LDA gives Na2V3S6Te [P-62m] ([0001]–[1-100] shear strain: +3.38%) an electronic density of states near the Fermi level (within about 0.4 eV) of 0.388 states/eV per atom, a strain energy of 0.643 meV per atom and a τ of 0.348 GPa.
PBEsol gives Fe2CoNi [Pmma] ((010)-plane biaxial strain: +1%) an electronic density of states near the Fermi level (within about 0.4 eV) of 1.193 states/eV per atom, a near-EF spin polarization of -23.03 %, a maximum local spin moment of 2.530 μ_B, a strain energy of 0.330 meV per atom and an average in-plane stress (tensile positive) of 0.839 GPa.
PBE+D3(BJ) gives HfZrTi2Se8 [P2/m] an electronic density of states near the Fermi level (within about 0.4 eV) of 0.253 states/eV per atom.
LAK predicts that Sb10Te3 [R-3m] (under biaxial strain of +3% in the (0001) plane, other dimensions fixed) has an electronic density of states near the Fermi level (within about 0.4 eV) of 0.167 states/eV per atom.
PBEsol gives TaNb3N4 [Fmm2] an electronic density of states near the Fermi level (within about 0.4 eV) of 0.111 states/eV per atom.
PBE gives ScCdSi [P-6m2] an electronic density of states near the Fermi level (within about 0.4 eV) of 0.496 states/eV per atom and a highest Γ-point phonon frequency of the simulation cell of 283.8 cm⁻¹.
PBE predicts that Ta3W2Cr3N4 [P4mm] (at 4 GPa) has an electronic density of states near the Fermi level (within about 0.4 eV) of 0.376 states/eV per atom.
PBE predicts that Zr4Ni3P8 [P-4m2] has an electronic density of states near the Fermi level (within about 0.4 eV) of 0.396 states/eV per atom.
PBEsol predicts that Ta3Nb4Ru7 [P4mm] has an electronic density of states near the Fermi level (within about 0.4 eV) of 0.909 states/eV per atom.
r2SCAN+rVV10 predicts that TaW2MoS8 [P-6m2] ((0001)-plane biaxial strain: -0.5%) has an electronic density of states near the Fermi level (within about 0.4 eV) of 0.167 states/eV per atom.
PBE+D3(BJ) gives Li4C2N3F3 [P-62m] (remark: doubtful) an electronic density of states near the Fermi level (within about 0.4 eV) of 0.379 states/eV per atom.
PBEsol predicts that MnFe2Pd3Ni6 [Pm] (+1.5% uniaxial strain along [001], other dimensions held) has an electronic density of states near the Fermi level (within about 0.4 eV) of 0.786 states/eV per atom, a near-EF spin polarization of -41.95 %, a maximum local spin moment of 3.469 μ_B, a strain energy of 2.656 meV per atom and a σ (uniaxial, tension positive) of 4.633 GPa.
r2SCAN predicts that W2Mo2BP [P21] (+1% uniaxial strain parallel to [100]) has an electronic density of states near the Fermi level (within about 0.4 eV) of 0.497 states/eV per atom, a strain energy of 1.596 meV per atom and a σ (uniaxial, tension positive) of 3.610 GPa.
WC gives ZrTi2NbSi8 [Pmm2] an electronic density of states near the Fermi level (within about 0.4 eV) of 0.362 states/eV per atom.
PBEsol gives HfMn2 [P63/mmc] an electronic density of states near the Fermi level (within about 0.4 eV) of 1.244 states/eV per atom.
GFN1-xTB (tight binding) gives Chevrel-phase NaMo6Se8 ((10-10)-plane biaxial strain: +1%) an electronic density of states near the Fermi level (within about 0.4 eV) of 0.910 states/eV per atom, a strain energy of 1.335 meV per atom and an average in-plane stress (tensile positive) of 0.999 GPa.
PBE predicts that HfTi7Si8 [Pm] (-0.8% uniaxial strain parallel to [100]) has an electronic density of states near the Fermi level (within about 0.4 eV) of 0.403 states/eV per atom, a strain energy of 0.810 meV per atom and a σ (uniaxial, tension positive) of -2.130 GPa.
PBE predicts that NaNbOH3 [P-1] has an electronic density of states near the Fermi level (within about 0.4 eV) of 0.167 states/eV per atom.
PBEsol predicts that GeSi9C2 [Cm] (-3% biaxial strain in the (010) plane) has an electronic density of states near the Fermi level (within about 0.4 eV) of 0.128 states/eV per atom, a strain energy of 21.82 meV per atom and an average in-plane stress (tensile positive) of -7.030 GPa.
GFN1-xTB (tight binding) predicts that TaWMo2S8 [Pmm2] (+1.6% uniaxial strain along [001]) has an electronic density of states near the Fermi level (within about 0.4 eV) of 0.306 states/eV per atom, a strain energy of 2.141 meV per atom and a σ (uniaxial, tension positive) of 2.460 GPa.
PBE+D3(BJ) predicts that TaWMo2Se8 [P-6m2] ((0001)-plane biaxial strain: -0.8%) has an electronic density of states near the Fermi level (within about 0.4 eV) of 0.206 states/eV per atom, a strain energy of 1.939 meV per atom and an average in-plane stress (tensile positive) of -1.797 GPa.
r2SCAN predicts that Zr5SiSn3 [P63/mcm] (constrained to the Zr5CuSn3 lattice) has an electronic density of states near the Fermi level (within about 0.4 eV) of 0.549 states/eV per atom.
PW91 gives Hf4CN2 [Cmme] (at 2.5 GPa) an electronic density of states near the Fermi level (within about 0.4 eV) of 0.479 states/eV per atom.
r2SCAN predicts that NbW2MoSe8 [P-6m2] has an electronic density of states near the Fermi level (within about 0.4 eV) of 0.200 states/eV per atom.